DFT results

At the r²SCAN level, Al2 Co3 Ni1 Pt4 (Amm2, No. 38) shows a density of states N(E) averaged over approximately E_F ± 0.2 eV of 0.439 states/eV per atom, a spin polarisation in the vicinity of the Fermi level of -39.46 % and a largest local spin magnetic moment μ_spin of 2.044 μB.
At the MS-PBEl level, cesium tetrafluoroargentate(III) (CsAgF4) (P4/mmm, No. 123) shows a density of states N(E) averaged over approximately E_F ± 0.2 eV of 0.199 states/eV per atom.
At the r²SCAN level, C3 Nb1 Ti1 W2 (Cm, No. 8) shows a density of states N(E) averaged over approximately E_F ± 0.2 eV of 0.285 states/eV per atom.
According to LDA, NiZn7 (Fm-3m) (-3.6% biaxial strain in the (111) plane, other dimensions held) has a density of states N(E) averaged over approximately E_F ± 0.2 eV of 0.252 states/eV per atom.
At the SCAN+rVV10 level, TiTe3 (P4/mmm) (+2% biaxial strain in the (110) plane) shows a density of states N(E) averaged over approximately E_F ± 0.2 eV of 0.485 states/eV per atom, a Fermi velocity averaged over the Fermi surface of 7.982 10⁵ m/s, a spin polarisation in the vicinity of the Fermi level of 45.50 %, a largest local spin magnetic moment μ_spin of 1.654 μB, a strain energy of 11.02 meV/atom and a mean in-plane stress (negative in compression) of 2.917 GPa.
According to MS2, rock-salt cadmium selenide (uniaxial ε_[001] = +1.5%, ε_⊥ = 0) has a density of states N(E) averaged over approximately E_F ± 0.2 eV of 0.223 states/eV per atom, a Fermi velocity averaged over the Fermi surface of 3.387 10⁵ m/s, a strain energy of 1.727 meV/atom and a σ (uniaxial, tension positive) of 1.625 GPa.
At the LDA level, Fe3 Ni1 Si4 (R3, No. 146) shows a density of states N(E) averaged over approximately E_F ± 0.2 eV of 0.669 states/eV per atom, a spin polarisation in the vicinity of the Fermi level of -34.76 % and a largest local spin magnetic moment μ_spin of 0.517 μB.
According to AM05, TiPt (P4/nmm) has a density of states N(E) averaged over approximately E_F ± 0.2 eV of 1.099 states/eV per atom and a Fermi velocity averaged over the Fermi surface of 3.212 10⁵ m/s.
According to r²SCAN, WC-type zirconium monotelluride (uniaxial strain ε = -1.2% along [11-20]) has a density of states N(E) averaged over approximately E_F ± 0.2 eV of 0.140 states/eV per atom, a strain energy of 1.085 meV/atom and a σ (uniaxial, tension positive) of -1.215 GPa.
At the mBEEF level, Heusler YPd2Sb shows a density of states N(E) averaged over approximately E_F ± 0.2 eV of 0.281 states/eV per atom and a Fermi velocity averaged over the Fermi surface of 6.036 10⁵ m/s.
At the PBEsol level, Cd2 Se1 Sn1 Te2 (Immm, No. 71) shows a density of states N(E) averaged over approximately E_F ± 0.2 eV of 0.263 states/eV per atom.
According to r²SCAN, Si6 V1 W2 (Immm, No. 71) (uniaxial strain ε = +1.6% along [100]) has a density of states N(E) averaged over approximately E_F ± 0.2 eV of 0.280 states/eV per atom, a strain energy of 2.823 meV/atom and a σ (uniaxial, tension positive) of 4.458 GPa.
At the LAK level, CoNiGe2Si2 (R3m) (at 7.5 GPa) shows a density of states N(E) averaged over approximately E_F ± 0.2 eV of 0.198 states/eV per atom.
At the r²SCAN level, Al2 Pd1 Pt1 Y4 (Pmm2, No. 25) shows a density of states N(E) averaged over approximately E_F ± 0.2 eV of 0.907 states/eV per atom.
At the rMS-RPBEl level, Rh6 Sb1 Ta1 (P4/mmm, No. 123) (uniaxial ε_[110] = -3.6%, ε_⊥ = 0) shows a density of states N(E) averaged over approximately E_F ± 0.2 eV of 0.528 states/eV per atom.
According to LDA (VWN), Mn1 Pd2 Zn1 (Fm-3m, No. 225) has a density of states N(E) averaged over approximately E_F ± 0.2 eV of 0.585 states/eV per atom, a Fermi velocity averaged over the Fermi surface of 4.854 10⁵ m/s, a spin polarisation in the vicinity of the Fermi level of -40.05 % and a largest local spin magnetic moment μ_spin of 3.716 μB.
At the PBEsol level, Fe3 Ni5 (R-3m, No. 166) (biaxial ε_∥ = +1.6%, (0001) plane) shows a density of states N(E) averaged over approximately E_F ± 0.2 eV of 0.915 states/eV per atom, a spin polarisation in the vicinity of the Fermi level of -57.71 %, a largest local spin magnetic moment μ_spin of 2.541 μB, a strain energy of 7.481 meV/atom and a mean in-plane stress (negative in compression) of 6.798 GPa.
According to r2SCAN+SOC, Al3 Co4 Ni1 (P4mm, No. 99) has a density of states N(E) averaged over approximately E_F ± 0.2 eV of 0.448 states/eV per atom, a largest local spin magnetic moment μ_spin of 1.969 μB and a largest single-atom μ_orb (magnitude) of 0.071 μB.
According to MS1, manganese (Mn) (Im-3m, No. 229) (under 10 GPa pressure) has a density of states N(E) averaged over approximately E_F ± 0.2 eV of 1.450 states/eV per atom, a Fermi velocity averaged over the Fermi surface of 4.483 10⁵ m/s, a largest local spin magnetic moment μ_spin of 0.001 μB and an enthalpy relative to the P63/mmc phase of -24.15 meV/atom. When Mn (α, I-43m) at ambient pressure is measured, the ordered moment is 1.99 μB (for Mn, site II, noncollinear antiferromagnetic state, Freeman-Watson form factor, neutron diffraction).
At the HISS level, Ca2 Ni3 Pt1 (R-3m, No. 166) shows a density of states N(E) averaged over approximately E_F ± 0.2 eV of 0.327 states/eV per atom, a Hill shear modulus of 48.20 GPa, a Hill-averaged Young's modulus of 125.8 GPa, a single-crystal elastic constant C11 of 169.6 GPa, a single-crystal elastic constant C12 of 68.03 GPa and a single-crystal elastic constant C13 of 76.42 GPa.
At the mBEEF level, Mo5 Ti3 (P4/mmm, No. 123) (cell parameters taken from Ti3Co5) shows a density of states N(E) averaged over approximately E_F ± 0.2 eV of 0.781 states/eV per atom.
According to HSE06, Ca2 Pt4 Si3 Ta1 (P-4m2, No. 115) has a density of states N(E) averaged over approximately E_F ± 0.2 eV of 0.472 states/eV per atom, a Hill shear modulus of 39.88 GPa, a Hill-averaged Young's modulus of 109.7 GPa, a single-crystal elastic constant C11 of 176.9 GPa, a single-crystal elastic constant C12 of 112.0 GPa and a single-crystal elastic constant C13 of 133.7 GPa.
According to SG4, Hg1 Ir7 (Fm-3m, No. 225) (remark: doubtful) has a density of states N(E) averaged over approximately E_F ± 0.2 eV of 1.037 states/eV per atom.
According to r²SCAN, Cu4 Pd5 (I4/mmm, No. 139) has a density of states N(E) averaged over approximately E_F ± 0.2 eV of 0.692 states/eV per atom.